Computed values

| Crystal | Space group | Case | Theory | Remark | Result |
|---|---|---|---|---|---|
| CdHg2Zn2Te5 | P1, #1 | Sn-for-Zn substitution (site 2 of 2), site fraction 1/6 | hybrid DFT (HSE06) | - | computed largest gap near EF 0.481 eV; computed gap between the highest occupied and lowest unoccupied levels 0.481 eV; net spin magnetic moment per cell 0.000 μB; largest local spin magnetic moment μ_spin 0.000 μB |
| (100) LaCo2AsN surface | Cmcm, #63 | film thickness 3.7 Å | r²SCAN+rVV10 | - | average DOS within approximately ±0.2 eV of the Fermi level 0.581 states/eV per atom; spin polarization near EF 3.04 %; largest local spin magnetic moment μ_spin 1.007 μB |
| (10-10) Ta2RuAl3 surface | P63/mmc, #194 | film thickness 13.3 Å | DFT-PBEsol | - | average DOS within approximately ±0.2 eV of the Fermi level 0.632 states/eV per atom |
| MgCdS2 | P3m1, #156 | In-for-Cd substitution (site 2 of 3), site fraction 1/9 | PET-OMat-S (machine-learned potential) | - | substitutional energy 0.74 eV |
| (100) Pd2PtSn2 surface | Cmc21, #36 | film thickness 6.5 Å | DFT (LDA) | - | work function φ 4.74 eV |
| Y2AuZn7 | P-4m2, #115 | - | DFT (r2SCAN) | - | lattice parameter along the a axis 4.031 Å; c-axis length 11.06 Å |
| La2SiGe | P21/m | - | DFT-PBEsol | - | V/N 25.3 Å3/atom |
| OsTe2 | Pnnm | (010) surface, 12.8 Å film | DFT (r2SCAN) | - | conduction band minimum below the vacuum level 4.82 eV |
| Hf3Zr2Se6Te4 | P3m1, #156 | neutral Se vacancy defect (site 1 of 6), periodic cell with 45 atoms | OFR2 | - | average DOS within approximately ±0.4 eV of the Fermi level 0.340 states/eV per atom |
| K2PdS2 | Cmc21, #36 | neutral Pd self-interstitial, periodic cell with 30 atoms | hybrid DFT (HSE06) | - | computed largest gap near EF 1.827 eV; computed gap between the highest occupied and lowest unoccupied levels 1.827 eV |
| Mg4CuGa | C2/c, #15 | neutral Ga on the Mg site (12-fold site), periodic cell with 24 atoms | DFT-PBEsol | - | average DOS within approximately ±0.4 eV of the Fermi level 0.362 states/eV per atom |
| KGeF2Cl | P21/m, #11 | - | optB88-vdW | doubtful | hole effective mass (harmonic mean over directions) 0.883 m_e |
| NbTaMo7 | Fmm2, #42 | - | DFT-PBEsol | - | V/N 15.8 Å3/atom |
| Ca2MgS3 | P-3m1, #164 | Cl-for-S substitution (next to 6 Ca), site fraction 1/12 | HSE12s | - | computed largest gap near EF 3.615 eV; computed gap between the highest occupied and lowest unoccupied levels 0.000 eV |
| (100) Ti4Fe surface | I4/m, #87 | film thickness 10.6 Å | OFR2 | - | work function φ 3.73 eV |
| WMo2Al8 | C2/m, #12 | Hg-for-Al substitution (next to 8 Al, 3 Mo and 1 W), site fraction 1/24 | DFT-PBEsol | - | average DOS within approximately ±0.4 eV of the Fermi level 0.296 states/eV per atom |